formula  space group  case  theory  remark  result
C3InV4  #194  -  PET-OMAD-S (machine-learned potential)  -  elastic stiffness constant C44 124.7 GPa; Poisson's ratio (Hill) 0.247; polycrystalline longitudinal sound velocity 7.297 km/s; v_t (polycrystal) 4.231 km/s; Debye temperature (elastic) 632.5 K
ordered Hf0.25Ti0.75Si  #6  -  r2SCAN meta-GGA  doubtful: it includes the strain energy of another functional's geometry  enthalpy of formation -0.79 eV per atom
AlC6HfTa8  #187  -  DFT (PBE)  doubtful: it includes the strain energy of another functional's geometry  enthalpy of formation -0.58 eV per atom
VSnSe4  P2/m  -  DFT-LDA  -  net magnetic moment μ 0.00 μ_B/atom
Li2TaNbO6  R3  +2.4% uniaxial strain along [11-20], other dimensions held  PET-OMat-S+D3(BJ) (machine-learned potential)  -  elastic strain energy 3.923 meV/atom; uniaxial stress (+ tensile, − compressive) 4.845 GPa
AuNi2O4Sb  #10  -  RPBE  -  cell volume per atom 13.7 Å3/atom
HfZr3Ti2N6  Cm  +0.5% biaxial strain in the (001) plane  PET-OMat-S (machine-learned potential)  -  cell volume per atom 11.4 Å3/atom
CdSiCO  P3m1  -  DFT-LDA  -  electronic DOS in a window of about ±0.2 eV centered on the Fermi energy 0.634 states/eV per atom; average Fermi velocity 3.041 10⁵ m/s